{"compound": "Ho2O7V2", "space_group": "Fd-3m", "method": "DFT-r2SCAN", "shear elastic modulus [GPa]": 99, "elastic modulus [GPa]": 258}
{"compound": "B2CaIr2", "space_group": "Fddd", "method": "DFT-r2SCAN", "shear elastic modulus [GPa]": 65, "elastic modulus [GPa]": 174}
{"compound": "Ho2NiMnO6", "space_group": "P21/c", "method": "r²SCAN+U", "shear elastic modulus [GPa]": 95, "elastic modulus [GPa]": 246}
{"compound": "Al2PdTc", "space_group": "P4/mmm", "method": "DFT-r2SCAN", "shear elastic modulus [GPa]": 87, "elastic modulus [GPa]": 227}
{"compound": "CrF4Rb", "space_group": "C2/c", "method": "r²SCAN+U", "shear elastic modulus [GPa]": 25, "elastic modulus [GPa]": 63}
{"compound": "D03 AlCu3", "method": "DFT-r2SCAN", "shear elastic modulus [GPa]": 43}
{"compound": "In4NdNi", "space_group": "Cmcm", "method": "DFT-r2SCAN", "shear elastic modulus [GPa]": 35, "elastic modulus [GPa]": 92}
{"compound": "Al3B2Mn4", "space_group": "Cmmm", "method": "DFT-r2SCAN", "shear elastic modulus [GPa]": 96, "elastic modulus [GPa]": 221}
{"compound": "GaPt", "space_group": "P63/mmc", "method": "DFT-r2SCAN", "shear elastic modulus [GPa]": 45, "elastic modulus [GPa]": 123}
{"compound": "O7Pb3Ti2", "space_group": "Cmc21", "method": "r²SCAN+rVV10", "shear elastic modulus [GPa]": 15, "elastic modulus [GPa]": 43}
{"compound": "uranium rhodium germanide", "space_group": "Pnma", "method": "DFT-r2SCAN", "shear elastic modulus [GPa]": 42, "elastic modulus [GPa]": 113}
{"compound": "S4Y2Zn", "space_group": "Pnma", "method": "r²SCAN+rVV10", "shear elastic modulus [GPa]": 29, "elastic modulus [GPa]": 77}